First-principles data

Formula & Space group & System & Functional & Calculated largest gap near E$_F$ [eV] & Calculated energy of the lowest unoccupied state relative to the highest occupied state [eV] & experiment \\
\hline
monoclinic InAl$_2$As$_3$ & Cc & - & HISS & 2.394 & 2.394 & - \\
monoclinic As$_2$SSe$_2$ & C2/m & selenium-site tellurium (TeSe) (3-fold site), 1 in 12 & GW (G0W0@r2SCAN) & 1.015 & 1.015 & undoped As2SSe2 (amorphous): optical gap = 1.62 eV (298 K, photon energy where absorption coefficient is about 8 cm-1, optical transmission) \\
tetragonal ordered In$_{0.5}$Ga$_{0.25}$Al$_{0.25}$As & I$\bar{4}$2m & gallium-site tin (SnGa), 1 in 5 & hybrid DFT (HSE06) & 0.853 & 0.000 & - \\
GaGeO3 & P-31m & - & DFT (r2SCAN) & 2.901 & 2.901 & - \\